HgIn in R-3m, geometry optimized at the r²SCAN level by PBEsol + Boltzmann transport with a constant mean free path (remark: not checked against measurements) → relative resistivity change in a transverse magnetic field (orbital effect, averaged over three axes, B times mean free path of 100 T nm) 1.1 %, relative resistivity change in a transverse magnetic field (orbital effect, averaged over three axes, B times mean free path of 1000 T nm) 28 %, orbital Δρ∥/ρ0 averaged over three axes at Bℓ = 100 T·nm 0.62 %, orbital Δρ∥/ρ0 averaged over three axes at Bℓ = 1000 T·nm 20 %
gas-phase reaction Ge(iPr-fmd)2 → Ge(iPr-fmd) + iPr-fmd, iPr-fmd: N,N'-diisopropylformamidinato by a collision-limit estimate on PBE0-D3(BJ) (remark: not checked against measurements) → log10 of the upper-bound first-order rate constant (s⁻¹) in the high-pressure limit at 200 °C -10.1, log10 of the upper-bound first-order rate constant (s⁻¹) in the high-pressure limit at 300 °C -4.5, log10 of the upper-bound first-order rate constant (s⁻¹) in the high-pressure limit at 400 °C -0.6
clean TiN(100), Si atom (bonded to N and 3 C) of intact adsorbed SiMe3(NMe2), surface coverage 0.86 nm⁻² by r²SCAN on r²SCAN+rVV10 geometries → Q_Bader of Si (ground state) 2.84 e
reaction of adsorbed cyclo[C(CHCH3)CHCHCHCHCH] with adsorbed O to adsorbed cyclo[C(CHCH2)CHCHCHCHCH] and OH on Ru(10-11) by rev-vdW-DF2 (remark: this method missed its lab check) → Ea relative to separately adsorbed reactants 1.25 eV
freestanding AlN thin film with (0001) orientation and 4 cation layers derived from the wurtzite structure (P63mc), 2×2 cell, adsorbates: OH⁻ (positive face) and H⁺ (negative face), coverage 3 per 33 Å² on each face by r²SCAN+rVV10 (remark: not checked against measurements) → polar displacement at the film center normalized to the bulk value (along the bulk polar direction) 121 %, magnitude of the in-plane relative cation–anion displacement in the middle of the slab 0.013 Å, mid-film polar displacement δz (cations relative to anions, z toward the positive face) 0.710 Å
interstitial-type O defect near the boundary of non-crystalline Al2O3 on non-crystalline InGa3Zn2O8, 6.4 Å into the amorphous InGa3Zn2O8 from interface 2, bonded to 1 O at charge +2, bonded to 1 Ga + 2 In + 1 Zn at charge -2 by HSE06 (remark: one site in one model; a metastable level; the defect moves or rebonds away from this site; this method missed its lab check) → vertical trap level ET − EV(a-InGa3Zn2O8) for charge -1 → -2 2.39 eV, relaxation energy after the vertical transition from charge -1 to -2 1.36 eV, mass-weighted displacement ΔQ between charge states -1 and -2 4.5 amu^½ Å
tetragonal (P42/nmc) ZrO2:La with La at a cation-site fraction of 6.25% and compensating V_O at an O-site fraction of 1.56%, εxx = εyy = +1% referred to the polar phase's (111) plane, this phase's own lowest-energy orientation, one SQS realization, Zr30La2O63 by r²SCAN+rVV10 (remark: not checked against measurements) → pseudocubic short-axis length 5.138 Å, second-longest pseudocubic lattice parameter 5.138 Å, longest cell edge in the pseudocubic setting 5.249 Å
dissociation of adsorbed TiI into adsorbed Ti and adsorbed I on the Si-terminated (111) surface of C54 TiSi2 by r²SCAN+rVV10//rev-vdW-DF2 (remark: the same calculation in rev-vdW-DF2 missed its lab check) → Ea from the adsorbed reactant 0.83 eV
amorphous InGaZnO_x (In/Ga/Zn molar ratio 2/1/1), In atom (neighbours O at 2.07, 2.08, 2.12 and 2.25 Å; nearest metal Ga at 2.96 Å; 2.14 Å from the defect) with the most spin in its sphere at an O vacancy (charge +1; the missing O was bonded to 2 In and 1 Ga; nearest metals Ga at 1.8 Å, In at 2.1 Å, In at 2.4 Å, In at 2.8 Å and Ga at 3.4 Å) by HSE06 on r²SCAN geometries (remark: a learned potential made the glass; this form is never the stable one in HSE06) → local s spin magnetization inside the PAW sphere 0.077 electrons, p spin population ρp inside the atom's PAW sphere 0.067 electrons, local d spin magnetization in the PAW sphere 0.011 electrons
Li/Al co-substituted wurtzite ZnO with cation-site fractions of 4.17% Li and 4.17% Al, zero external stress, random alloy modelled by one Zn44Li2Al2O48 SQS, no domain walls by LDA (remark: the same calculation in r2SCAN+rVV10 missed its lab check) → piezoelectric charge coefficient (d33) 11.6 pm/V, piezoelectric charge coefficient (d31) -5.9 pm/V, piezoelectric charge coefficient (d15) -13.5 pm/V, d33,f (clamped film, along c) 5.69 pm/V
clean NiAl(110) surface after uptake of 8.7 Cl atoms/nm², removal of one surface atom as NiCl2(g), 0.92 nm^2 surface supercell by RPBE//r²SCAN+rVV10 (remark: not checked against measurements; an upper bound) → ΔE_removal at the most favorable site found, with any ligands drawn from the surface 2.67 eV
amorphous Si3N4 with surface densities of 4.3 NH2 and 4.3 NH per nm², bis(ethylcyclopentadienyl)ruthenium adsorbed on a full inhibitor layer of hexafluoroacetylacetone (enol) (bound by Hhfac + NH2* → C5HO2F6* + NH3; 1.7 per nm²), less one molecule per cell,, 1.16 nm² supercell, gas pressure 10 Pa by transition-state theory on HSE06-D3(BJ)//r²SCAN+rVV10 (remark: not checked against measurements; one patch of a glass that a learned potential made; the slab has a lower form; with estimated vibrations) → lg θeq for molecular adsorption at 250 °C, with no reactions considered -3.0